Simulation summary

C54 Al₂Ru
functional: rev-vdW-DF2
remark: doubtful: the gap is so narrow that the bands may be crossed or inverted
calculated minimum direct energy gap: 1.220 eV